First-principles data

an As-for-Si substitution at a Si dangling bond with three N back-bonds near the interface of Si<sub>3</sub>N<sub>4</sub> on polar GaN surfaces (1.0 Å deep in a-Si<sub>3</sub>N<sub>4</sub> on N-face GaN (000-1), interface 2) was studied in TASK (remark: one site in one model; a metastable level in HSE06; the same calculation in HSE06 missed its lab check), where its defect transition level (0/-1) above E<sub>V</sub> of GaN equals 3.11 eV.
Within r2SCAN, an O vacancy near the interface of SiO<sub>2</sub> on the polar faces of GaN (1.2 Å deep in a-SiO<sub>2</sub> on Ga-face GaN (0001), interface 1) (remark: one site in one model; a metastable level in HSE06; the same calculation in HSE06 missed its lab check) is found to have a defect transition level (+2/+1) above E<sub>V</sub> of GaN of 1.93 eV and a defect transition level (+1/0) above E<sub>V</sub> of GaN of 1.41 eV.
an O interstitial near the Al<sub>2</sub>SiO<sub>5</sub>/GaN(0001) interface (0.0 Å into the amorphous Al2SiO5 from interface 2, the N face, (000-1), of GaN against Al2SiO5, bonded to 1 Al + 3 Ga at charge +2, bonded to 1 Ga + 2 Si at charge -2) was studied in HISS (remark: one site in one model; a metastable level in HSE06; its depth differs with its charge; the same calculation in HSE06 missed its lab check), where its defect transition level (+1/0) above E<sub>V</sub> of GaN equals 0.53 eV.